DFT results

HSE12 predicts that ordered HgGeP1.5As0.5 [C2, no. 5] has a hole effective mass (harmonic mean over directions) of 0.113 m₀. DFT (LDA) predicts that InSbSe3 [Cmc21, no. 36] (remark: doubtful: the gap is so narrow that the bands may be inverted) has a hole effective mass (harmonic mean over directions) of 0.411 m₀. DFT (PBEsol) gives GaAl4N5 [I-4] (remark: doubtful) a hole effective mass (harmonic mean over directions) of 0.614 m₀. DFT (PBEsol) predicts that Cs2BaCd2Te4 [C2/m, no. 12] (remark: doubtful) has a hole effective mass (harmonic mean over directions) of 0.660 m₀. MGGAC predicts that PbCl2F [I4/mmm, no. 139] has a hole effective mass (harmonic mean over directions) of 0.586 m₀. DFT (PBEsol) gives RaMgPH [P3m1, no. 156] a hole effective mass (harmonic mean over directions) of 0.664 m₀. DFT (r2SCAN) predicts that ordered Zr0.75Ti0.25SiO4 [C2, no. 5] has a hole effective mass (harmonic mean over directions) of 1.576 m₀ and an E_mix (ref. ZrSiO4 and TiSiO4, both I41/a) of 13.33 meV/atom. GLLB-SC gives PbF3 [Fm-3m, no. 225] a hole effective mass (harmonic mean over directions) of 1.070 m₀. MS0 gives B2NP [Pmn21, no. 31] a hole effective mass (harmonic mean over directions) of 0.391 m₀. r2SCAN+D3(BJ) gives a 2D sheet of GeBiTe3 [P-31m, no. 162] (2 monolayers) a hole effective mass (harmonic mean over directions) of 0.573 m₀. MS-B86bl predicts that SrGeSe3 [C2/m, no. 12] has a hole effective mass (harmonic mean over directions) of 0.802 m₀. GLLB-SC gives Hf2PtS6 [C2/m, no. 12] a hole effective mass (harmonic mean over directions) of 0.627 m₀. BLYP predicts that Zn2ZrSn3O10 [Cm] (remark: doubtful) has a hole effective mass (harmonic mean over directions) of 1.661 m₀. BLYP predicts that Rb2NaIrCl6 [P-3m1, no. 164] has a hole effective mass (harmonic mean over directions) of 3.204 m₀. rev-vdW-DF2 gives a 2D sheet of MgWO4 [C2/c, no. 15] (1L) a hole effective mass (harmonic mean over directions) of 1.038 m₀. DFT (PBEsol) predicts that ordered IrAsTe0.75Se0.25 [R3, no. 146] has a hole effective mass (harmonic mean over directions) of 0.339 m₀, a Voigt–Reuss–Hill shear modulus of 97.46 GPa, a VRH Young's modulus of 243.4 GPa, a maximum zone-centre vibrational frequency of the computational cell of 257.0 cm-1, an optical transition energy (median) of 3.392 eV and an E_mix (ref. IrAsTe and IrAsSe, both P213) of 18.95 meV/atom. AM05 gives K4ICl3 [Pm-3m] a hole effective mass (harmonic mean over directions) of 1.367 m₀, a Voigt–Reuss–Hill shear modulus of 7.83 GPa, a VRH Young's modulus of 19.71 GPa, a maximum zone-centre vibrational frequency of the computational cell of 163.3 cm-1, an E_mix (ref. KCl and KI, both Fm-3m) of 41.30 meV/atom and a Hill-averaged Poisson ratio of 0.258. rVV10 predicts that a 2D sheet of ordered WSe0.5Te1.5 [P2/m, no. 10] (2 monolayers) has a hole effective mass (harmonic mean over directions) of 1.638 m₀. SCAN+rVV10 gives Sr2CaMgCl8 [Immm, no. 71] a hole effective mass (harmonic mean over directions) of 2.235 m₀ and an E_mix (ref. SrCaCl4 and SrMgCl4, both Cmmm) of 2.125 meV/atom. DFT (LDA) gives MgCu2SiSe3Te [Cm, no. 8] a hole effective mass (harmonic mean over directions) of 0.256 m₀. DFT (r2SCAN) predicts that Ba4AuPSeS [Pm, no. 6] has a hole effective mass (harmonic mean over directions) of 0.716 m₀. TASK gives Li2MgZrSe4 [P2/m] a hole effective mass (harmonic mean over directions) of 0.504 m₀. DFT (PBEsol) predicts that 2H-AuAlO2 [P63/mmc, no. 194] (remark: doubtful) has a hole effective mass (harmonic mean over directions) of 1.199 m₀. DFT (r2SCAN) gives GaPbIO6 [P312, no. 149] a hole effective mass (harmonic mean over directions) of 0.651 m₀.